First-principles data

When Ir2Sn3 (C2/c) is calculated with DFT (LDA) (remark: doubtful: it includes the strain energy of another functional's geometry), the E_form is -0.11 eV atom⁻¹.
We ran DFT (r2SCAN) on Pb substituting for Tl in Tl2PdHgCl6 (C2/m) (1 in 6) and found that its energy of substitution is 0.24 eV.